Ga₇AlAs₈ (F-43m), Pd at the Al position (Pd_Al), ordered alloy
functional: HSE06
shortest Pd–As separation, defect charge +1: 2.42 Å
Pd displacement from the ideal lattice site, charge state +1: 0.05 Å
shortest Pd–As separation, defect charge 0: 2.41 Å
Pd displacement from the ideal lattice site, charge state 0: 0.04 Å
shortest Pd–As separation, defect charge -1: 2.44 Å
Pd displacement from the ideal lattice site, charge state -1: 0.06 Å